Simulation summary

[r²SCAN-D4//PBE0-D3(BJ)] gas-phase reaction Ru2Cl4(CO)6 → Ru2Cl4(CO)5 + CO (remark: the same calculation in ωB97M-V missed its lab check): molar enthalpy of reaction at 298 K = 67.7 kJ mol⁻¹
[CCSD(T)//ωB97X-D3(BJ)] gas-phase oxygen transfer CoCp(CO) + N2O → CoOCp(CO) + N2 (remark: the same calculation in ωB97M-V missed its lab check on transition metals' reaction enthalpies; a large T1 diagnostic; a species has a lower, rearranged form): enthalpy change from reactants to products at 298 K = -180.0 kJ mol⁻¹
[ωB97M-V//PBE0-D3(BJ)] gas-phase reaction SiEt4 + H2O → SiEt3(OH) + C2H6: reaction enthalpy change, ΔH_rxn (298 K) = -102.1 kJ mol⁻¹, reaction free energy at 298 K and 1 bar = -109 kJ mol⁻¹, reaction free energy at 500 K and 1 bar = -115 kJ mol⁻¹, reaction free energy at 700 K and 1 bar = -120 kJ mol⁻¹
[ωB97M(2)//PBE0-D3(BJ)] gas-phase reaction Co(acac)3 + HF → CoF(acac)2 + Hacac, acac: acetylacetonato (remark: not checked against measurements; the functionals disagree widely; far from the other functionals; a ground state's spin is unsure): reaction enthalpy change, ΔH_rxn (298 K) = 173.9 kJ mol⁻¹
[r²SCAN-D4//ωB97X-D3(BJ)] the gas-phase ligand exchange B(CH3)3 + Si2H6 → BH(CH3)2 + CH3SiH2SiH3 (remark: not checked against measurements): enthalpy change from reactants to products at 298 K = 14.0 kJ mol⁻¹
[CCSD(T)//ωB97X-D3(BJ)] reaction CpNi(C3H5)(g) + Si2H6(g) → CpNiH(g) + CH2CHCH2SiH2SiH3(g) (remark: not checked against measurements; a large T1 diagnostic): enthalpy change from reactants to products at 298 K = 165.4 kJ mol⁻¹
[PW6B95-D3(BJ)//ωB97X-D3(BJ)] oxidative addition Co(CO)2(NO)(g) + Si2H6(g) → Co(SiH3)2(CO)2(NO)(g) (remark: the same calculation in ωB97M-V missed its lab check on transition metals' reaction enthalpies; spin-contaminated; the path may end in a higher isomer of the product): enthalpy change from reactants to products at 298 K = -67.9 kJ mol⁻¹
[ωB97M-V//PBE0-D3(BJ)] gas-phase reaction AlH3(NMe3) → AlH(NMe3) + H2 (remark: not checked against measurements): reaction enthalpy change, ΔH_rxn (298 K) = 187.2 kJ mol⁻¹, reaction free energy at 298 K and 1 bar = 147 kJ mol⁻¹, reaction free energy at 500 K and 1 bar = 119 kJ mol⁻¹, reaction free energy at 700 K and 1 bar = 91 kJ mol⁻¹
[ωB97M(2)//PBE0-D3(BJ)] gas-phase reaction Nb(NMe2)5 + H2 → NbH(NMe2)4 + HNMe2 (remark: not checked against measurements): reaction enthalpy change, ΔH_rxn (298 K) = 57.8 kJ mol⁻¹
[ωB97M-V//ωB97X-D3(BJ)] the gas-phase protolysis TiI4 + (CH3)3CNH2 → Ti((CH3)3CNH)I3 + HI (remark: this method missed its lab check on transition metals' reaction enthalpies): enthalpy change from reactants to products at 298 K = 17.0 kJ mol⁻¹, Gibbs free energy of the products relative to the reactants at 100 °C and 1 bar = 18.5 kJ mol⁻¹, Gibbs free energy of the products relative to the reactants at 200 °C and 1 bar = 19.2 kJ mol⁻¹, Gibbs free energy of the products relative to the reactants at 300 °C and 1 bar = 19.8 kJ mol⁻¹, Gibbs free energy of the products relative to the reactants at 400 °C and 1 bar = 20.3 kJ mol⁻¹
[r²SCAN-D4//ωB97X-D3(BJ)] oxidative addition CuI(g) + HCl(g) → CuHClI(g) (remark: the same calculation in ωB97M-V missed its lab check on transition metals' reaction enthalpies; a species has a lower, rearranged form; the path may end in a higher isomer of the product; a species is a high-lying triplet, not what would really form): enthalpy change from reactants to products at 298 K = 88.8 kJ mol⁻¹
[PBE0-D3(BJ)//ωB97X-D3(BJ)] formation of Y(SiH2Cl)Cl2 from YCl3 and SiH2 via gas-phase insertion (remark: the same calculation in ωB97M-V missed its lab check on transition metals' reaction enthalpies; the bond is only partly broken in the product): enthalpy change from reactants to products at 298 K = -176.3 kJ mol⁻¹
[ωB97M-V//ωB97X-D3(BJ)] gas-phase silylation reaction IrCl(CO)3 + SiH4 → Ir(SiH3)(CO)3 + HCl (remark: not checked against measurements): enthalpy change from reactants to products at 298 K = 33.4 kJ mol⁻¹, Gibbs free energy of the products relative to the reactants at 100 °C and 1 bar = 28.8 kJ mol⁻¹, Gibbs free energy of the products relative to the reactants at 200 °C and 1 bar = 27.8 kJ mol⁻¹, Gibbs free energy of the products relative to the reactants at 300 °C and 1 bar = 26.7 kJ mol⁻¹, Gibbs free energy of the products relative to the reactants at 400 °C and 1 bar = 25.5 kJ mol⁻¹
[PBE0-D3(BJ)] gas-phase reaction ZrCl3(NEtMe) → ZrHCl3 + MeN=CHMe (remark: not checked against measurements): reaction enthalpy change, ΔH_rxn (298 K) = 225.5 kJ mol⁻¹, ΔS_rxn at 298 K and 1 bar = 165 J/(mol K)
[PBE0-D3(BJ)//ωB97X-D3(BJ)] ligand-exchange channel of the gas-phase ScCl3 + SiH3N(CH3)2 reaction leading to Sc(N(CH3)2)Cl2 + SiH3Cl (remark: not checked against measurements): enthalpy change from reactants to products at 298 K = 35.8 kJ mol⁻¹
[PBE0-D3(BJ)//ωB97X-D3(BJ) (ωB97X-V for some structures)] the gas-phase ligand exchange Ru(Me-amd)2(CO)2 + Al(CH3)3 → Ru(Me-amd)(CH3)(CO)2 + Al(Me-amd)(CH3)2, Me-amd: N,N'-dimethylacetamidinate (remark: not checked against measurements): enthalpy change from reactants to products at 298 K = -65.9 kJ mol⁻¹